Simulation summary

## gas-phase reaction Si(OMe)3(OAc) → Si(OMe)3 + OAc
a collision-limit estimate on ωB97M-V//PBE0-D3(BJ) results
remark: not checked against measurements
log10 of an upper bound on the high-pressure rate constant in s⁻¹ at 200 °C: -39.7
log10 of an upper bound on the high-pressure rate constant in s⁻¹ at 300 °C: -29.3
log10 of an upper bound on the high-pressure rate constant in s⁻¹ at 400 °C: -22.0

## gas-phase reaction SbPhCl2 → SbCl2 + Ph
a collision-limit estimate on ωB97M-V//PBE0-D3(BJ) results
remark: not checked against measurements
log10 of an upper bound on the high-pressure rate constant in s⁻¹ at 200 °C: -12.2
log10 of an upper bound on the high-pressure rate constant in s⁻¹ at 300 °C: -6.7
log10 of an upper bound on the high-pressure rate constant in s⁻¹ at 400 °C: -2.8

## gas-phase reaction ZnH(OH) → Zn(OH) + H
a collision-limit estimate on ωB97M(2)//PBE0-D3(BJ) results
remark: not checked against measurements
log10 of an upper bound on the high-pressure rate constant in s⁻¹ at 200 °C: -21.1
log10 of an upper bound on the high-pressure rate constant in s⁻¹ at 300 °C: -14.5
log10 of an upper bound on the high-pressure rate constant in s⁻¹ at 400 °C: -9.9

## gas-phase reaction SiBr(OMe)3 → SiBr(OMe)2 + OMe
a collision-limit estimate on CCSD(T)//PBE0-D3(BJ) results
remark: not checked against measurements
log10 of an upper bound on the high-pressure rate constant in s⁻¹ at 200 °C: -36.9
log10 of an upper bound on the high-pressure rate constant in s⁻¹ at 300 °C: -27.0
log10 of an upper bound on the high-pressure rate constant in s⁻¹ at 400 °C: -20.1

## gas-phase reaction MnCp(CO)2(PMe3) → MnCp(CO)(PMe3) + CO
a collision-limit estimate on PBE0-D3(BJ) results
remark: not checked against measurements
log10 of an upper bound on the high-pressure rate constant in s⁻¹ at 200 °C: -2.1
log10 of an upper bound on the high-pressure rate constant in s⁻¹ at 300 °C: 1.7
log10 of an upper bound on the high-pressure rate constant in s⁻¹ at 400 °C: 4.3

## gas-phase reaction TaF2(OH)3 → TaF2(OH)2 + OH
a collision-limit estimate on ωB97M-V//PBE0-D3(BJ) results
remark: not checked against measurements
log10 of an upper bound on the high-pressure rate constant in s⁻¹ at 200 °C: -33.9
log10 of an upper bound on the high-pressure rate constant in s⁻¹ at 300 °C: -24.8
log10 of an upper bound on the high-pressure rate constant in s⁻¹ at 400 °C: -18.4

## the gas-phase reaction Mn(dmp)2 → Mn(dmp) + dmp, dmp: 3-dimethylaminopropyl
a collision-limit estimate on ωB97M(2)//PBE0-D3(BJ) results
remark: not checked against measurements
log10 of an upper bound on the high-pressure rate constant in s⁻¹ at 200 °C: -12.8
log10 of an upper bound on the high-pressure rate constant in s⁻¹ at 300 °C: -6.8
log10 of an upper bound on the high-pressure rate constant in s⁻¹ at 400 °C: -2.6

## gas-phase reaction ReCp(vtms)(CO)2 → ReCp(vtms)(CO) + CO, vtms: vinyltrimethylsilane
a collision-limit estimate on ωB97M(2)//PBE0-D3(BJ) results
remark: not checked against measurements
log10 of an upper bound on the high-pressure rate constant in s⁻¹ at 200 °C: -5.8
log10 of an upper bound on the high-pressure rate constant in s⁻¹ at 300 °C: -1.7
log10 of an upper bound on the high-pressure rate constant in s⁻¹ at 400 °C: 1.1

## gas-phase reaction [InH2(OiPr)]2 → 2 InH2(OiPr)
a collision-limit estimate on r2SCAN-D4//PBE0-D3(BJ) results
remark: not checked against measurements
log10 of an upper bound on the high-pressure rate constant in s⁻¹ at 200 °C: -2.9
log10 of an upper bound on the high-pressure rate constant in s⁻¹ at 300 °C: 1.2
log10 of an upper bound on the high-pressure rate constant in s⁻¹ at 400 °C: 4.1

## the gas-phase reaction Al(NMe2)(OiPr)2 → Al(NMe2)(OiPr) + OiPr
a collision-limit estimate on CCSD(T)//PBE0-D3(BJ) results
remark: not checked against measurements
log10 of an upper bound on the high-pressure rate constant in s⁻¹ at 200 °C: -34.0
log10 of an upper bound on the high-pressure rate constant in s⁻¹ at 300 °C: -24.5
log10 of an upper bound on the high-pressure rate constant in s⁻¹ at 400 °C: -17.8

## the gas-phase reaction Co(acac)(C4H6) → Co(C4H6) + acac, C4H6: butadiene, acac: acetylacetonato
a collision-limit estimate on PBE0-D3(BJ) results
remark: not checked against measurements; a ground state's spin is unsure
log10 of an upper bound on the high-pressure rate constant in s⁻¹ at 200 °C: -25.2
log10 of an upper bound on the high-pressure rate constant in s⁻¹ at 300 °C: -17.2
log10 of an upper bound on the high-pressure rate constant in s⁻¹ at 400 °C: -11.6

## gas-phase reaction TeMe(NCO) → TeMe + NCO
a collision-limit estimate on CCSD(T)//PBE0-D3(BJ) results
remark: not checked against measurements; spin-orbit coupling is treated only roughly
log10 of an upper bound on the high-pressure rate constant in s⁻¹ at 200 °C: -9.9
log10 of an upper bound on the high-pressure rate constant in s⁻¹ at 300 °C: -5.1
log10 of an upper bound on the high-pressure rate constant in s⁻¹ at 400 °C: -1.7